TaW5Mo4 (P4/mmm, no. 123), under biaxial strain of -1.5% in the (001) plane by r²SCAN (remark: doubtful) -> N(E) within ~0.2 eV of EF 0.484 states/eV per atom
SnTe3 (P4/nmm) by GGA-PBEsol -> N(E) within ~0.2 eV of EF 0.467 states/eV per atom
Ga2As2Se3Te3 (P2/m), +1% uniaxial strain along [010], other dimensions held by r²SCAN -> N(E) within ~0.2 eV of EF 0.311 states/eV per atom, strain energy Es 0.694 meV/atom, tension-positive uniaxial stress 0.977 GPa
NaMg5 (P6/mmm, no. 191), same cell size and shape as SrMg5 by PBEsol+SOC -> N(E) within ~0.2 eV of EF 0.445 states/eV per atom
Lu2IrCo (P4/mmm) by GGA-PBEsol -> N(E) within ~0.2 eV of EF 0.413 states/eV per atom, mean Fermi velocity ⟨vF⟩ 5.337 10⁵ m/s, spin polarisation of the electronic states near the Fermi level 25.60 %, maximum local spin moment 0.587 μB, MCA energy (positive for easy-axis anisotropy) -0.051 meV/atom, magnetocrystalline anisotropy energy density (positive for an easy axis) -0.467 MJ/m³
Hf3Nb2Pt (Cmmm, no. 65), same cell size and shape as Ta3Nb2Pt by r²SCAN -> N(E) within ~0.2 eV of EF 1.038 states/eV per atom
CrPd3 (I4/mmm, no. 139), at 10 GPa by TM -> N(E) within ~0.2 eV of EF 1.094 states/eV per atom, spin polarisation of the electronic states near the Fermi level 45.81 %, maximum local spin moment 2.689 μB
BC2V6 (R-3, no. 148), (0001) in-plane biaxial strain of +1%, no out-of-plane cell relaxation by BEEF-vdW -> N(E) within ~0.2 eV of EF 0.862 states/eV per atom